Calculated properties

1. detachment of the chd ligand from Ir in adsorbed Ir(chd), leaving both Ir and chd adsorbed on Ir(211), chd: 1,3-cyclohexadiene: harmonic transition-state theory on r²SCAN+rVV10//rev-vdW-DF2 (remark: the same calculation in rev-vdW-DF2 missed its lab check on barriers; the barrier may be too low, as DFT didn't follow the whole path; the barrier may be far too high, as the path may not begin at the reactant's lowest pose; the saddle is mainly another motion than the bond's breaking) log10 of the forward rate constant in s⁻¹ at 200 °C 1.7, log10 of the forward rate constant in s⁻¹ at 300 °C 3.6, log10 of the forward rate constant in s⁻¹ at 400 °C 5.0, log10 of the site-normalized backward rate constant in s⁻¹ at unit coverages, 300 °C 2.6
2. dissociation of adsorbed RhH(CO)4 into adsorbed Rh(CO)4 and H on CO-precovered Rh(111) (6.0 CO per nm²), 1.01 nm² cell: harmonic transition-state theory on r²SCAN+rVV10//rev-vdW-DF2 (remark: the same calculation in rev-vdW-DF2 missed its lab check on clean surfaces' barriers; a ligand is bound by another atom than usual; an adsorbed state may be short-lived; it may split as it lands; the layer rearranges into a higher form than its reference, and a lower one may exist; the slab's lower magnetic state isn't used) log10 of the forward rate constant in s⁻¹ at 200 °C 11.3, log10 of the forward rate constant in s⁻¹ at 300 °C 11.6, log10 of the forward rate constant in s⁻¹ at 400 °C 11.9
3. dissociation of adsorbed CH3CH(CH3)OH into adsorbed CH3C(CH3)OH and H on CO-precovered Ru(0001) (9.8 CO per nm²), 1.02 nm² cell: harmonic transition-state theory on rev-vdW-DF2 (remark: this method missed its lab check on clean surfaces' barriers; the barrier may be too high, as the path starts above the reactants' lowest state; the barrier may be too low, as DFT didn't follow the whole path; may be too fast, as any rise to the separated fragments isn't counted) log10 of the forward rate constant in s⁻¹ at 200 °C 2.6, log10 of the forward rate constant in s⁻¹ at 300 °C 4.3, log10 of the forward rate constant in s⁻¹ at 400 °C 5.6
4. reaction MoCp2Cl2* → MoCp2Cl* + Cl* on Mo(110) precovered with 24.0 B per nm², 1.75 nm² cell: harmonic transition-state theory on RPBE//rev-vdW-DF2 (remark: the search may have missed a lower arrangement of the layer; may be too fast, as any rise to the separated fragments isn't counted) log10 of the forward rate constant in s⁻¹ at 200 °C 12.4, log10 of the forward rate constant in s⁻¹ at 300 °C 12.6, log10 of the forward rate constant in s⁻¹ at 400 °C 12.7, common logarithm of the reaction probability per molecule striking the surface from the gas at 300 °C -0.7
5. reaction SiHCl3* → SiCl3* + H* on Ni/Si-terminated NiSi(111) precovered with 1.9 (Cp) per nm², 1.54 nm² cell: harmonic transition-state theory on rev-vdW-DF2 (remark: this method missed its lab check on clean surfaces' barriers; the saddle is mainly another motion than the bond's breaking; may be too fast, as any rise to the separated fragments isn't counted) log10 of the forward rate constant in s⁻¹ at 200 °C 9.3, log10 of the forward rate constant in s⁻¹ at 300 °C 9.8, log10 of the forward rate constant in s⁻¹ at 400 °C 10.1, log10 of the reactive sticking coefficient at 300 °C, neglecting site blocking by the layer -2.1
6. the reaction Cu(cyclo[CCHCHCHCH])(P(CH3)3)* → Cu(P(CH3)3)* + cyclo[CCHCHCHCH]* on Al-terminated θ-CuAl2(001): harmonic transition-state theory on optB88-vdW//rev-vdW-DF2 (remark: the same calculation in rev-vdW-DF2 missed its lab check on barriers; no saddle, as the path falls straight to the products) log10 of the forward rate constant in s⁻¹ at 200 °C 11.3, log10 of the forward rate constant in s⁻¹ at 300 °C 11.5, log10 of the forward rate constant in s⁻¹ at 400 °C 11.6, log10 of the site-normalized backward rate constant in s⁻¹ at unit coverages, 300 °C 5.5
7. the reaction Ni(CH3NC(CH3)NCH2)* → Ni* + CH3NC(CH3)NCH2* on Al-terminated NiAl(100): harmonic transition-state theory on r²SCAN+rVV10//rev-vdW-DF2 (remark: the same calculation in rev-vdW-DF2 missed its lab check on barriers; the saddle has no imaginary mode on a rigid slab; an earlier saddle may be higher) log10 of the forward rate constant in s⁻¹ at 200 °C 3.1, log10 of the forward rate constant in s⁻¹ at 300 °C 4.7, log10 of the forward rate constant in s⁻¹ at 400 °C 5.9, log10 of the site-normalized backward rate constant in s⁻¹ at unit coverages, 300 °C 3.1
8. the reaction CH2NH2* → CH2* + NH2* on Co/Si-terminated CoSi2(110): harmonic transition-state theory on r²SCAN+rVV10//rev-vdW-DF2 (remark: the same calculation in rev-vdW-DF2 missed its lab check on barriers) log10 of the forward rate constant in s⁻¹ at 200 °C 3.2, log10 of the forward rate constant in s⁻¹ at 300 °C 5.0, log10 of the forward rate constant in s⁻¹ at 400 °C 6.3, log10 of the site-normalized backward rate constant in s⁻¹ at unit coverages, 300 °C -4.6
9. reaction Ta(N(CH3)2)4(NH3)* = Ta(N(CH3)2)3(NH3)* + N(CH3)2* on the ε-TaN(10-11) surface terminated by N: harmonic transition-state theory on RPBE//rev-vdW-DF2 log10 of the forward rate constant in s⁻¹ at 200 °C 13.0, log10 of the forward rate constant in s⁻¹ at 300 °C 13.1, log10 of the forward rate constant in s⁻¹ at 400 °C 13.1, log10 of the site-normalized backward rate constant in s⁻¹ at unit coverages, 300 °C -9.8
10. the reaction MoOI* → MoI* + O* on Mo/Si-terminated tetragonal MoSi2(110): harmonic transition-state theory on r²SCAN+rVV10//rev-vdW-DF2 (remark: the same calculation in rev-vdW-DF2 missed its lab check on barriers; the saddle has no imaginary mode on a rigid slab) log10 of the forward rate constant in s⁻¹ at 200 °C -0.7, log10 of the forward rate constant in s⁻¹ at 300 °C 1.6, log10 of the forward rate constant in s⁻¹ at 400 °C 3.3, log10 of the site-normalized backward rate constant in s⁻¹ at unit coverages, 300 °C 8.5